Simulation summary

Compound & Symmetry & System & Method & Remark & Result \\
\hline
tetragonal MoVC$_2$ & P4/mmm, No. 123 & cell parameters taken from VNbC$_2$ & PET-MAD-S 1.6 (machine-learned potential) & - & shear modulus (Hill average) 123.4 GPa; Young's modulus (Hill average) 313.6 GPa; elastic constant C11 363.6 GPa; elastic constant C12 190.1 GPa; elastic constant C13 119.1 GPa; elastic constant C33 474.5 GPa \\
monoclinic CuInO & P2/c, No. 13 & - & MACE-MPA-0 (machine-learned potential) & doubtful: it relaxed to a cell whose proportions differ from the given one's by over 8% & shear modulus (Hill average) 10.29 GPa; Young's modulus (Hill average) 28.20 GPa; Poisson's ratio (Hill average) 0.370; longitudinal speed of sound in a polycrystal 2.916 km/s; transverse speed of sound in a polycrystal 1.326 km/s; elastic Debye temperature 168.7 K \\